Simulation summary

Within r2SCAN, from the Fermi surface, Sc2Ir [Pnma] is found to have an average plasma frequency of 2.34 eV. intermetallic YCoIn5 [P4/mmm] was studied in r2SCAN, from the Fermi surface, where its average plasma frequency equals 4.38 eV. Within r2SCAN+rVV10, from the Fermi surface, Nb3AsSe3 [P6_3/m] is found to have an average plasma frequency of 1.82 eV. Th4Si3Te2 [P-3m1] was studied in r2SCAN, from the Fermi surface, where its average plasma frequency equals 3.43 eV. Within r2SCAN, from the Fermi surface, BaMg4Ge3 [P4/mmm] is found to have an average plasma frequency of 1.06 eV. Ba2AcAu3Si3 (barium actinium gold silicide) [P3m1] was studied in r2SCAN+rVV10, from the Fermi surface, where its average plasma frequency equals 3.85 eV. Within r2SCAN, from the Fermi surface, Mn5C2 (manganese carbide) [C2/c] is found to have an average plasma frequency of 2.05 eV. ScCoP (scandium cobalt phosphide) [Pnma] was studied in r2SCAN, from the Fermi surface, where its average plasma frequency equals 1.68 eV.